Within DFT-PBEsol, SrInP (space group P4/nmm) is found to have a bulk elastic modulus of 40 GPa.

Within AM05, antimony-site tellurium (Te_Sb) in RaCa2Sb2 (space group P-3m1) (sublattice concentration 1/12) is found to have a maximum site-projected spin moment of 0.026 μ_B.

Ge substituting for Ga in Cu2InGaO4 (space group P-3m1) (1 in 4) was studied in PET-OMat-S (machine-learned potential), where its substitution energy equals 1.7 eV.

Indium-site zinc (Zn_In) in wolframite-type InVO4 (sublattice concentration 1/4) was studied in DFT (r2SCAN), where its lattice constant a equals 4.677 angstrom, its lattice parameter b equals 5.666 angstrom, its c-axis lattice parameter equals 4.913 angstrom, its average distance from the dopant site to its 6 nearest neighbors equals 2.141 angstrom and its relative change in mean atomic volume equals -1.251 %.

The (10-11) surface plane of ilmenite-type CaSnO3 (d_slab = 18.2 Å) was studied in r2SCAN+rVV10+SOC, where its CBM depth below vacuum equals 2.5 eV.

Within HSEsol, a neutral Mo-on-Se antisite (site 3 of 4) in a sheet of WMo3Se4Te4 (72-atom cell) (remark: doubtful) is found to have a theoretical maximum bandgap in the neighbourhood of the Fermi energy of 1.136 eV and a theoretical HOMO-LUMO gap of 1.136 eV.

Within MACE-MPA-0 (machine-learned potential), LaTaN2O (space group P21/m) is found to have a bulk elastic modulus of 115 GPa.

Within r2SCAN+D3(BJ)-ATM, the (101) surface plane of CaZn4Al2 (space group I4/mmm) (d_slab = 12.3 Å) is found to have an E_vac − EF of 4.5 eV.

Within vdW-DF2, a neutral vacant phosphorus site (Vac_P) (site 2 of 3) in Sr2AgCu3P4 (space group P-4m2) (30-atom simulation cell) is found to have a N(E) within ~0.4 eV of EF of 0.351 states/eV per atom.

Cs4Rb4Te3Se (space group I4mm) was studied in DFT-PBEsol (remark: doubtful), where its mh* (harmonic average over directions) equals 2.604 mₑ.

The (10-11) surface of Mg2In3 (space group R-3m) (11.5 Å film) was studied in HISS, where its theoretical Eg equals 0.0 eV.

Within r2SCAN+rVV10, Pb3Sn2S3Se2 (space group I4mm) (remark: doubtful: the gap is so narrow that the bands may be inverted) is found to have a mh* (harmonic average over directions) of 0.200 mₑ.